Simulation summary

Formula; Symmetry; System; Theory; Result
A15 Mo3Pt; Pm-3n; Li incorporated on the Pt sublattice, 1 in 8; DFT-PBEsol; DOS within ~0.4 eV of EF 0.923 states/eV per atom
Ti3MoSi4; Cmc21; -; DFT-HSE06; DOS within ~0.4 eV of EF 0.455 states/eV per atom
Fe3Co5Pd2; P3m1; -; DFT-PBEsol; heat of formation 0.12 eV/atom
C15 TaCo2; Fd-3m; Al substituting for Co, 1 in 16; DFT (LDA); "DOS within ~0.4 eV of EF 1.441 states/eV per atom; net spin magnetic moment per cell 0.010 μ_B; largest local magnetic moment (spin contribution) 0.001 μ_B"